Computed values

In the lab, Sc2O3 (Ia-3) shows a formation enthalpy of -1906.7 kJ/mol (298 K). According to r²SCAN+rVV10, Sc$_{2}$O$_{3}$ [R$\bar{3}$] has a formation energy of -3.8 eV/atom.